We ran DFT (r2SCAN) on Li at the Pd position (4-fold site) in La2FePd3As4 in C222 (1/9 substitution) (remark: not the ground state) and found that its density of states within about 0.4 eV of the Fermi level is 0.432 states/eV per atom, its spin polarisation near the Fermi level is -22.28 %, its net spin moment of the cell is 8.387 μB and its largest spin moment on one atom is 2.854 μB.
When a neutral Ca-site vacancy (next to 12 Ca) in Ca4La in R-3m (35-atom simulation cell) is calculated with DFT (r2SCAN), the density of states within about 0.4 eV of the Fermi level is 1.296 states/eV per atom.
When Al substituting for Ga in Ti3Ga2O in P4132 (1 in 8) is calculated with vdW-DF2, the density of states within about 0.4 eV of the Fermi level is 0.496 states/eV per atom.
When Ag substituting for Sb (site 3 of 3) in hexagonal Sb2Te in P-3m1 (16.7% Ag) is calculated with r²SCAN+rVV10, the density of states within about 0.4 eV of the Fermi level is 0.480 states/eV per atom.
We ran hybrid DFT (HSE06) on SrMg6In6 in C2/m and found that its density of states within about 0.4 eV of the Fermi level is 0.334 states/eV per atom.
We ran DFT (r2SCAN) on YPt2Zn in P4/mmm and found that its density of states within about 0.4 eV of the Fermi level is 0.226 states/eV per atom.
When neutral Zn on the Ni site in NiZnGa in P42/mmc (24-atom simulation cell) is calculated with DFT (r2SCAN), the density of states within about 0.4 eV of the Fermi level is 0.340 states/eV per atom.
When Co4Ag4CuRu3 in Cm is calculated with DFT (r2SCAN), the density of states within about 0.4 eV of the Fermi level is 0.713 states/eV per atom, the spin polarisation near the Fermi level is -34.82 % and the largest spin moment on one atom is 2.141 μB.
When ordered La4As2.5P0.5 in I-4 is calculated with HSE03, the density of states within about 0.4 eV of the Fermi level is 0.778 states/eV per atom.
We ran optPBE-vdW on Lu2Ir2O7 in Fd-3m and found that its density of states within about 0.4 eV of the Fermi level is 0.461 states/eV per atom.
We ran GAM on a neutral W-site vacancy (site 3 of 3) in Ta2NbW3C6 in Cm (24-atom simulation cell) and found that its density of states within about 0.4 eV of the Fermi level is 0.483 states/eV per atom.
We ran rev-vdW-DF2 on Cl at the Se position (site 3 of 3) in Sb4Se3 in C2/m (1/18 substitution) and found that its density of states within about 0.4 eV of the Fermi level is 0.236 states/eV per atom.
When Tl2VF6 in Fm-3m is calculated with DFT (PBEsol), the density of states within about 0.4 eV of the Fermi level is 0.462 states/eV per atom, the spin polarisation near the Fermi level is 99.74 % and the largest spin moment on one atom is 0.832 μB.
We ran DFT (r2SCAN) on V substituting for Al in B2 CoAl in Pm-3m (1 in 16) and found that its density of states within about 0.4 eV of the Fermi level is 0.607 states/eV per atom.
We ran vdW-DF-cx on Au2AgIn2 in Pmmn and found that its density of states within about 0.4 eV of the Fermi level is 0.338 states/eV per atom.
When Mg3TaIr4 in P4/mmm is calculated with OFR2, the density of states within about 0.4 eV of the Fermi level is 0.249 states/eV per atom.
We ran r²SCAN+SOC on Au4InSnSb2 in Fmmm and found that its density of states within about 0.4 eV of the Fermi level is 0.415 states/eV per atom.
We ran r²SCAN-L on Ti at the Zr position in 1T-zirconium ditelluride (Ti doping level: 11.1%) and found that its density of states within about 0.4 eV of the Fermi level is 0.308 states/eV per atom.
We ran DFT (r2SCAN) on F at the C position (6-fold site) in Nb2VCN2 in P3m1 (1/8 substitution) and found that its density of states within about 0.4 eV of the Fermi level is 0.384 states/eV per atom.
We ran r²SCAN+D3(BJ) on ZrTaS2Te2 in P3m1 and found that its density of states within about 0.4 eV of the Fermi level is 0.452 states/eV per atom.
When CaAuCuGe2 in I-4m2 is calculated with r²SCAN+SOC, the density of states within about 0.4 eV of the Fermi level is 0.302 states/eV per atom.
When In at the Pd position (11-fold site) in Pd2Ge in P31m (1/18 substitution) is calculated with DFT (PBEsol), the density of states within about 0.4 eV of the Fermi level is 0.213 states/eV per atom.
When Br at the Te position (site 2 of 2) in Sc4GeTe3 in Cmmm (1/12 substitution) is calculated with HSEsol, the density of states within about 0.4 eV of the Fermi level is 0.400 states/eV per atom.
When Pt8PdCu2 in C2/m is calculated with hybrid DFT (HSE06), the density of states within about 0.4 eV of the Fermi level is 0.751 states/eV per atom.